Simulation summary

Q: What does r²SCAN give for a free-standing 0.84 nm diameter [100] nanowire of RhSi (space group P213) (20 atoms per repeat, as Rh10Si10) (remark: this method missed its lab check on elements' work functions)?
A: The work function Φ is 4.68 eV.

Task: estimate the r²SCAN result for a suspended (100)-oriented film, 1.16 nm in thickness, of iridium (Ir) (space group Fm-3m) (number of atomic layers N = 6) (remark: this method missed its lab check on elements' work functions).
Answer: work function Φ 5.65 eV

Task: estimate the rev-vdW-DF2 result for titanium adatom layer on the silicon-terminated (111) surface of TiSi<sub>2</sub> in the C54 structure (supercell area of 1.36 nm²) (remark: lies above a mixture of thinner and denser layers in rev-vdW-DF2; the program warned about an electronic state; may be far too high, as forms that rebuild the surface were set aside).
Answer: electron work function at a surface coverage of 13.2 nm⁻² 3.88 eV and mean Bader charge per adsorbate at 13.2 per nm² 0.48 e

Q: What does rev-vdW-DF2 give for the SiCl adlayer on the Si-terminated ZrSi<sub>2</sub>(021) surface (c < a < b) (supercell area of 0.92 nm²) (remark: lies above a mixture of thinner and denser layers in rev-vdW-DF2)?
A: The electron work function at a surface coverage of 4.4 nm⁻² is 5.51 eV and the mean Bader charge per adsorbate at 4.4 per nm² is -0.22 e.

Task: estimate the PBEsol on rescaled r²SCAN geometries result for a suspended (0001)-oriented film, 1.07 nm in thickness, of ruthenium metal (Ru) (space group P6<sub>3</sub>/mmc) (5 atomic layers thick, top surface covered by an ordered fluorine overlayer at 7.9 atoms nm⁻²) (remark: this method missed its lab check on elements' work functions).
Answer: average work function of the top and bottom surfaces 5.68 eV

Q: What does rev-vdW-DF2 give for NH<sub>3</sub> adsorbed on Pt(111) (supercell area of 1.29 nm²)?
A: The electron work function at a surface coverage of 0.8 nm⁻² is 5.05 eV, the mean Bader charge per adsorbate at 0.8 per nm² is 0.27 e, the electron work function at a surface coverage of 3.1 nm⁻² is 3.19 eV, the mean Bader charge per adsorbate at 3.1 per nm² is 0.21 e, the electron work function at a surface coverage of 4.7 nm⁻² is 2.63 eV and the mean Bader charge per adsorbate at 4.7 per nm² is 0.15 e.

Q: What does r²SCAN+rVV10 give for Fe on Pd(110) in pseudomorphic registry (2 ML coverage) (remark: the slab's magnetism may be an artefact)?
A: The Φ is 3.88 eV, the nearest-neighbor distance from the first layer to substrate Pd is 2.65 Å, the net atomic charge from Bader analysis, per first-layer atom is 0.33 e, the top-layer spin magnetic moment per atom (Hirshfeld, absolute value) is 3.38 μ_B and the d-band center of the topmost atomic layer (E<sub>F</sub> = 0) is -1.76 eV.

Task: estimate the rev-vdW-DF2 result for an adlayer of C<sub>6</sub>H<sub>6</sub> on Al-terminated γ-TiAl(110) (supercell area of 1.37 nm²) (remark: at best metastable in rev-vdW-DF2; a forced packing, past saturation).
Answer: electron work function at a surface coverage of 4.4 nm⁻² 3.90 eV